Calculated properties

When ZnCu3O4 [Pm-3n] is calculated with DFT-PBEsol, the density of states N(E) averaged over approximately EF ± 0.4 eV is 0.396 states/eV per atom.
When cubic Hf3Pt [Pm-3n, no. 223] is calculated with DFT (LDA), the volume is 18.5 A^3/atom.
When tetragonal Sc2MnAg [P4/mmm, no. 123] is calculated with SevenNet-0 (machine-learned potential), the minimum optical phonon frequency ω_min at the Γ point (imaginary modes negative) is 82.80 1/cm.
We ran r2SCAN+D3(BJ) on orthorhombic Y6Rh2Al5SnGe4 [Amm2, no. 38] and found that its volume is 19.7 A^3/atom.
We ran HISS on Tl2MnSiS4 [I-42m] (on the lattice of Tl2MnSiSe4) and found that its theoretical energy band gap is 1.85 eV.
When trigonal AsS2 [P-3m1, no. 164] is calculated with r2SCAN+rVV10, the formation energy from the elements is -0.05 eV/atom.
When tetragonal MoPd7 [I4/mmm, no. 139] is calculated with PET-MAD-S 1.6 (machine-learned potential), the C44 is 88.35 GPa, the Poisson's ratio (Voigt–Reuss–Hill average) is 0.340, the longitudinal wave speed cL in a polycrystal is 4.786 km/s, the transverse elastic wave velocity in the polycrystal is 2.358 km/s and the θD from the mean sound velocity is 320.2 K.
When trigonal HfZr3STe7 [P3m1, no. 156] is calculated with rev-vdW-DF2, the density of states N(E) averaged over approximately EF ± 0.4 eV is 0.342 states/eV per atom.
We ran MACE-MPA-0 (machine-learned potential) on Sc3RuIr2Al3 [P-62m] and found that its volume is 16.6 A^3/atom.
When tetragonal PtAg3 [I4/mmm, no. 139] is calculated with DFT-PBEsol, the bulk elastic modulus is 154 GPa.
When cubic LuAu2Sn [Fm-3m, no. 225] is calculated with DFT (LDA) (remark: doubtful: it includes the strain energy of another functional's geometry), the formation energy from the elements is -0.66 eV/atom.
When orthorhombic NaHCl2 [Pnnm, no. 58] is calculated with DFT-r2SCAN, the hole effective mass (harmonic mean over directions) is 1.414 m_e.
When trigonal TiMoTaC3 [P3m1, no. 156] (at 12 GPa) is calculated with vdW-DF3-opt2, the volume is 10.1 A^3/atom.
When monoclinic Ti7Mn2 [C2/m, no. 12] (+0.8% biaxial strain in the (001) plane) is calculated with DFT-r2SCAN, the largest Ti–ligand distance in the first coordination shell is 3.065 Å and the (001) out-of-plane strain is -0.618 %.
When triclinic Al5Ga3P4As4 [P1, no. 1] is calculated with PET-OMat-S (machine-learned potential), the volume is 17.8 A^3/atom.
We ran MACE-MPA-0 (machine-learned potential) on tetragonal YZnAsO [P4/nmm, no. 129] and found that its formation energy from the elements is -1.87 eV/atom.